DFT results

Crystal; Space group; Functional; Result
tetragonal lanthanum palladium gold arsenide (La2PdAu3As4); P-4m2; DFT (r2SCAN); "electrons per atom (filled shells, Au 5d) 9.4; band centre from the Fermi level (filled shells, Au 5d) -5.47 eV; electrons per atom (filled shells, As 4s) 1.7; band centre from the Fermi level (filled shells, As 4s) -11.45 eV; electrons per atom (filled shells, As 4p) 3.7; band centre from the Fermi level (filled shells, As 4p) -4.00 eV"
orthorhombic barium copper zirconium sulfide (BaCu2ZrS4); I222; DFT (r2SCAN); "electrons per atom (filled shells, Ba 5p) 6.0; band centre from the valence band top (filled shells, Ba 5p) -13.27 eV; electrons per atom (filled shells, Cu 3d) 9.7; band centre from the valence band top (filled shells, Cu 3d) -2.16 eV; electrons per atom (filled shells, Zr 4d) 2.7; electrons per atom (filled shells, S 3p) 4.9"